First-principles data

Q: What does r²SCAN give for MoCrAl2B2 (Amm2)?
A: The ΔEf is -0.38 eV/atom.

Task: estimate the r²SCAN result for Rb3Ir2H9 (P63/mmc).
Answer: ΔEf -0.39 eV/atom

Q: What does r²SCAN give for Ti9C2N4 (P-3c1)?
A: The ΔEf is -1.34 eV/atom.

Measurements on FeOCl (Pmmn) find a formation enthalpy of -99.1 kcal/mol (298 K).
Task: estimate the r2SCAN+U+rVV10 result for iron(III) oxychloride (Pmmn).
Answer: ΔEf -1.42 eV/atom

Measurements on WTe2 (Pmn21) find a formation enthalpy of -38 kJ/mol (single crystal, 298.15 K, fluorine combustion calorimetry).
Task: estimate the r2SCAN+rVV10 result for 2H-tungsten(IV) telluride.
Answer: ΔEf -0.08 eV/atom

Task: estimate the r2SCAN+rVV10 result for In4Sb3P (P-43m).
Answer: ΔEf -0.20 eV/atom

Task: estimate the r²SCAN result for D022-MgAl3 (I4/mmm).
Answer: ΔEf 0.02 eV/atom

Task: estimate the r²SCAN result for CaLaPt (Pnma).
Answer: ΔEf -0.83 eV/atom